We ran PET-OMat-S (machine-learned potential) on La2Ag2SiAl (P3m1, no. 156) and found that its VRH shear modulus G is 22.45 GPa, its Hill-averaged Young's modulus is 60.10 GPa, its elastic stiffness c11 is 107.7 GPa, its elastic stiffness c12 is 61.42 GPa, its elastic stiffness c13 is 46.87 GPa and its elastic stiffness c33 is 63.99 GPa.
When Ti3Ir2AuGa2Al (Amm2) is calculated with SevenNet-0 (machine-learned potential), the VRH shear modulus G is 31.70 GPa, the Hill-averaged Young's modulus is 88.49 GPa, the ν_H is 0.396, the polycrystalline longitudinal elastic wave velocity v_l is 4.205 km s⁻¹, the S-wave velocity of the polycrystalline material is 1.746 km s⁻¹ and the Debye temperature from elastic constants is 234.3 K.
When Lu4Se3S3 (Pmc21, no. 26) is calculated with PET-OMat-S (machine-learned potential), the VRH shear modulus G is 34.49 GPa, the Hill-averaged Young's modulus is 88.56 GPa, the ν_H is 0.284, the polycrystalline longitudinal elastic wave velocity v_l is 3.840 km s⁻¹, the S-wave velocity of the polycrystalline material is 2.110 km s⁻¹ and the Debye temperature from elastic constants is 249.4 K.
When Ce2TeH4 (R-3m) is calculated with MACE-MPA-0 (machine-learned potential), the VRH shear modulus G is 44.94 GPa, the Hill-averaged Young's modulus is 107.3 GPa, the elastic stiffness c11 is 131.4 GPa, the elastic stiffness c12 is 30.59 GPa, the elastic stiffness c13 is 21.23 GPa and the elastic stiffness c33 is 119.1 GPa.
When NbV2 (Fd-3m, no. 227) is calculated with PET-OMat-S (machine-learned potential), the VRH shear modulus G is 39.21 GPa, the Hill-averaged Young's modulus is 109.1 GPa, the elastic stiffness c11 is 222.9 GPa, the elastic stiffness c12 is 140.5 GPa, the elastic stiffness c44 is 37.93 GPa and the ν_H is 0.392.
When Hg3SSe2 (Cc) is calculated with PET-MAD-S 1.6 (machine-learned potential), the VRH shear modulus G is 12.84 GPa, the Hill-averaged Young's modulus is 35.42 GPa, the ν_H is 0.380, the polycrystalline longitudinal elastic wave velocity v_l is 2.933 km s⁻¹, the S-wave velocity of the polycrystalline material is 1.292 km s⁻¹ and the Debye temperature from elastic constants is 142.2 K.
When CoPd3Ni4 (P4/mmm, no. 123) is calculated with MACE-MPA-0 (machine-learned potential), the VRH shear modulus G is 74.72 GPa, the Hill-averaged Young's modulus is 197.3 GPa, the elastic stiffness c11 is 297.4 GPa, the elastic stiffness c12 is 96.82 GPa, the elastic stiffness c13 is 159.9 GPa and the elastic stiffness c33 is 223.7 GPa.
When La2ScZn (P4mm, no. 99) is calculated with PET-OMat-S (machine-learned potential), the VRH shear modulus G is 20.54 GPa, the Hill-averaged Young's modulus is 50.11 GPa, the elastic stiffness c11 is 60.29 GPa, the elastic stiffness c12 is 17.79 GPa, the elastic stiffness c13 is 22.65 GPa and the elastic stiffness c33 is 32.11 GPa.